## BaAsO3 [P1]
r2SCAN results
mean Bader basin volume (Ba): 25.9 Å³
mean Bader basin volume (As): 14.8 Å³
mean Bader basin volume (O): 17.2 Å³

## ZnSbAsO6 [P-31c]
r2SCAN results
mean Bader basin volume (Zn): 9.3 Å³
mean Bader basin volume (Sb): 8.9 Å³
mean Bader basin volume (As): 5.8 Å³
mean Bader basin volume (O): 12.1 Å³

## NASICON-type sodium dizirconium tris(phosphate)
r2SCAN results
mean Bader basin volume (Na): 10.0 Å³
mean Bader basin volume (Zr): 10.0 Å³
mean Bader basin volume (P): 2.8 Å³
mean Bader basin volume (O): 17.4 Å³

## La3Ir4Sn4 [I-43m]
r2SCAN results
mean Bader basin volume (La): 25.0 Å³
mean Bader basin volume (Ir): 23.6 Å³
mean Bader basin volume (Sn): 23.4 Å³